Simulation summary

- MgPt2In (space group Pmm2): HISS frequency of the lowest Γ-point optical mode (negative values denote imaginary frequencies) 16.82 1/cm
- MgTi2C (space group #194): GGA-PBEsol frequency of the lowest Γ-point optical mode (negative values denote imaginary frequencies) 27.46 1/cm, ρ_ab (phonon-limited, 300 K) 20.20 μΩ cm, c-axis electron-phonon resistivity at room temperature 56.66 μΩ cm, electron-phonon coupling strength λ 0.254, mean free path of electrons at room temperature 6.642 nm
- Ag2CdZrS4 (space group #121): r²SCAN frequency of the lowest Γ-point optical mode (negative values denote imaginary frequencies) 36.86 1/cm
- Hf2Ge (space group #140), +4.5% [001]/[110] shear strain: HSE frequency of the lowest Γ-point optical mode (negative values denote imaginary frequencies) 78.49 1/cm